Simulation summary

amorphous InGaZnO4 of low density (5.24 g/cm³), O atom (bonded to 2 In and 2 Zn; 2.56 Å from the defect) at interstitial H (charge -1; as H on metal; nearest metals Zn at 1.6 Å, Zn at 1.7 Å, Ga at 2.7 Å, Zn at 3.1 Å and In at 3.1 Å) / r2SCAN meta-GGA (remark: not checked against measurements; a learned potential made the glass; usually not the lowest form at this charge; without the cell's charged background, about 0.2 eV higher per unit of positive charge; with the core hole its sign may differ) / O 1s binding energy shift without final-state effects, relative to the O average in the defect-free film -0.47 eV / initial-state oxygen 1s core-electron binding energy minus that of the same atom without the defect -0.17 eV
ion-pair production in the gas phase (e + SiCl3I → SiCl2I⁺ + Cl⁻ + e) / ωB97M-V//ωB97X-D3(BJ) (remark: not checked against measurements) / thermodynamic threshold (T = 0 K) 8.55 eV